{"formula": "Ca2RuN2", "sg": "I4/mmm", "xc": "SCAN+rVV10", "remark": "doubtful", "density of states within about 0.2 eV of the Fermi level [states/eV per atom]": 0.407}
{"formula": "In2PdNi", "sg": "P4/mmm", "xc": "DFT (PBEsol)", "volume [Å³ per atom]": 16.1}
{"formula": "Ga3InPSb3", "sg": "P3m1", "xc": "GAM", "remark": "without LO-TO splitting", "highest zone-center phonon [cm⁻¹]": 316}
{"formula": "NbMg4O5", "sg": "I4/m", "xc": "DFT (r2SCAN)", "lowest optical phonon at the zone centre (negative if imaginary) [cm⁻¹]": 201.4}
{"formula": "KCs2I3", "sg": "P-3m1", "xc": "HSE03", "theoretical smallest direct gap [eV]": 4.571}
{"formula": "Ca4Ag3AuAs4", "sg": "Imm2", "xc": "DFT (PBEsol)", "remark": "without LO-TO splitting", "highest zone-center phonon [cm⁻¹]": 230}
{"formula": "pyrite-type GeN2", "case": "at a pressure of 15 GPa", "xc": "DFT (PBEsol)", "lowest optical phonon at the zone centre (negative if imaginary) [cm⁻¹]": 227.4, "mean electronic relative permittivity": 6.906, "long-wavelength refractive index (mean over directions)": 2.628, "birefringence (extraordinary less ordinary index)": 0.000}
{"formula": "WTiZrSi6", "sg": "P2", "xc": "DFT (PBEsol)", "bulk modulus [GPa]": 172}